Simulation summary

| Formula | Case | Theory | Remark | log10 of the ratio of the uptake rate on W(110) to that on Si3N4 at 150 °C | log10 of the ratio of the uptake rate on W(110) to that on Si3N4 at 250 °C | log10 of the ratio of the uptake rate on W(110) to that on Si3N4 at 350 °C |
|---|---|---|---|---|---|---|
| bare W(110) against amorphous Si3N4 having 4.3 NH2 and 4.3 NH sites per nm² | initial uptake of tetrakis(ethylmethylamido)hafnium after the inhibitor butanal (100 Pa; a layer with a one-molecule gap in each cell wherever it stays), 10 Pa precursor partial pressure | transition-state theory on optB88-vdW//r²SCAN+rVV10 (no better than guessing on published processes) | r2SCAN+rVV10 missed its lab check on sticking probabilities; first steps on ideal surfaces, not a film's selectivity; one patch of a glass that a learned potential made; the slab has a lower form; this approach missed its lab check on selectivity; uptake on W(110) may be too high | -4.4 | -5.4 | -5.2 |